First-principles data

Lu4(Te4O10)(SO4)4 (P-1) by r²SCAN => single-crystal elastic constant C45 -0.8 GPa, single-crystal elastic constant C46 -0.8 GPa, single-crystal elastic constant C56 -0.1 GPa
B₂MgMn₂O₆ (R3, No. 146) by r2SCAN+U => single-crystal elastic constant C11 293 GPa, single-crystal elastic constant C12 117 GPa, single-crystal elastic constant C13 64.4 GPa, single-crystal elastic constant C33 181 GPa, single-crystal elastic constant C44 36.3 GPa, single-crystal elastic constant C14 -21.9 GPa
CuGa₂Sr (R3̄m, No. 166) by r²SCAN => single-crystal elastic constant C11 129 GPa, single-crystal elastic constant C12 39.2 GPa, single-crystal elastic constant C13 27.1 GPa, single-crystal elastic constant C33 87.4 GPa, single-crystal elastic constant C44 28.1 GPa, single-crystal elastic constant C14 16.4 GPa
RhYZn₃ (P2₁/m, No. 11) by r²SCAN => single-crystal elastic constant C44 42.3 GPa, single-crystal elastic constant C55 47.7 GPa, single-crystal elastic constant C66 43.0 GPa, single-crystal elastic constant C15 0.3 GPa, single-crystal elastic constant C25 0.1 GPa, single-crystal elastic constant C35 2.8 GPa
AsBi₂La₄Te (P2/m, No. 10) by r2SCAN+rVV10 => single-crystal elastic constant C46 20.6 GPa
Ba3ZnIn4 (Pmmn) by r²SCAN => single-crystal elastic constant C11 55.2 GPa, single-crystal elastic constant C12 20.2 GPa, single-crystal elastic constant C13 15.6 GPa, single-crystal elastic constant C22 40.0 GPa, single-crystal elastic constant C23 12.7 GPa, single-crystal elastic constant C33 76.1 GPa
Hf6CO (C2/m) by r²SCAN => single-crystal elastic constant C11 254 GPa, single-crystal elastic constant C12 103 GPa, single-crystal elastic constant C13 104 GPa, single-crystal elastic constant C22 270 GPa, single-crystal elastic constant C23 78.7 GPa, single-crystal elastic constant C33 272 GPa
Tb(SO₄)F·H₂O (P2₁/c, No. 14) by r²SCAN => single-crystal elastic constant C11 105 GPa, single-crystal elastic constant C12 27.8 GPa, single-crystal elastic constant C13 49.9 GPa, single-crystal elastic constant C22 130 GPa, single-crystal elastic constant C23 33.1 GPa, single-crystal elastic constant C33 109 GPa
Au₂Co₃Ta₂ (R3̄m, No. 166) by r²SCAN => single-crystal elastic constant C11 282 GPa, single-crystal elastic constant C12 159 GPa, single-crystal elastic constant C13 104 GPa, single-crystal elastic constant C33 279 GPa, single-crystal elastic constant C44 56.5 GPa, single-crystal elastic constant C14 6.2 GPa
Co₂Ni (C2/m, No. 12) by r²SCAN => single-crystal elastic constant C46 -11.3 GPa
V3Rh5 (Amm2) by r²SCAN => single-crystal elastic constant C11 472 GPa, single-crystal elastic constant C12 147 GPa, single-crystal elastic constant C13 167 GPa, single-crystal elastic constant C22 453 GPa, single-crystal elastic constant C23 152 GPa, single-crystal elastic constant C33 423 GPa
FeNbPt₄ (C2/m, No. 12) by r²SCAN => single-crystal elastic constant C46 -33.9 GPa
BiIrO₄ (C2/c, No. 15) by r²SCAN => single-crystal elastic constant C46 -17.6 GPa
FeRuSi₂Y (I4̄m2, No. 119) by r²SCAN => single-crystal elastic constant C11 231 GPa, single-crystal elastic constant C12 111 GPa, single-crystal elastic constant C13 110 GPa, single-crystal elastic constant C33 208 GPa, single-crystal elastic constant C44 88.7 GPa, single-crystal elastic constant C66 84.3 GPa
AgCuGaInTe₄ (I4̄, No. 82) by r2SCAN+rVV10 => single-crystal elastic constant C11 67.8 GPa, single-crystal elastic constant C12 42.7 GPa, single-crystal elastic constant C13 42.7 GPa, single-crystal elastic constant C33 65.2 GPa, single-crystal elastic constant C44 26.8 GPa, single-crystal elastic constant C66 27.5 GPa
TiPdCuGa (F-43m) by r²SCAN => single-crystal elastic constant C11 167 GPa, single-crystal elastic constant C12 160 GPa, single-crystal elastic constant C44 87.9 GPa
RbLi6(BO3)2F (Pnma) by r²SCAN => single-crystal elastic constant C11 126 GPa, single-crystal elastic constant C12 20.1 GPa, single-crystal elastic constant C13 44.3 GPa, single-crystal elastic constant C22 81.7 GPa, single-crystal elastic constant C23 27.1 GPa, single-crystal elastic constant C33 127 GPa
C₂FSc₄ (R3̄m, No. 166) by r²SCAN => single-crystal elastic constant C11 224 GPa, single-crystal elastic constant C12 67.1 GPa, single-crystal elastic constant C13 34.9 GPa, single-crystal elastic constant C33 160 GPa, single-crystal elastic constant C44 28.3 GPa, single-crystal elastic constant C14 0.7 GPa
SSe₂Ta₂ (P2₁/m, No. 11) by r²SCAN => single-crystal elastic constant C11 134 GPa, single-crystal elastic constant C12 42.8 GPa, single-crystal elastic constant C13 57.8 GPa, single-crystal elastic constant C22 176 GPa, single-crystal elastic constant C23 58.0 GPa, single-crystal elastic constant C33 157 GPa
In₆LaY (P4/mmm, No. 123) by r²SCAN => single-crystal elastic constant C11 92.9 GPa, single-crystal elastic constant C12 39.4 GPa, single-crystal elastic constant C13 39.8 GPa, single-crystal elastic constant C33 93.7 GPa, single-crystal elastic constant C44 31.6 GPa, single-crystal elastic constant C66 29.8 GPa
SiTi₃ (I4̄, No. 82) by r²SCAN => single-crystal elastic constant C11 215 GPa, single-crystal elastic constant C12 110 GPa, single-crystal elastic constant C13 69.8 GPa, single-crystal elastic constant C33 240 GPa, single-crystal elastic constant C44 61.2 GPa, single-crystal elastic constant C66 71.5 GPa
BiMg₆Zr (Amm2, No. 38) by r²SCAN => single-crystal elastic constant C44 34.6 GPa, single-crystal elastic constant C55 30.2 GPa, single-crystal elastic constant C66 45.3 GPa
CaSe₄Y₂ (Imma, No. 74) by r2SCAN+rVV10 => single-crystal elastic constant C44 25.9 GPa, single-crystal elastic constant C55 27.5 GPa, single-crystal elastic constant C66 38.6 GPa
double perovskite IrLa₂NiO₆ by r2SCAN+U => single-crystal elastic constant C44 72.9 GPa, single-crystal elastic constant C55 45.1 GPa, single-crystal elastic constant C66 74.5 GPa, single-crystal elastic constant C15 5.9 GPa, single-crystal elastic constant C25 -0.2 GPa, single-crystal elastic constant C35 -8.6 GPa